RPBE gives SrPbTi₂O₆ in #225 (remark: doubtful: it includes the strain energy of another functional's geometry) a formation energy referenced to the Pm3̄m phases of SrTiO₃ and PbTiO₃ of -0.529 meV per atom.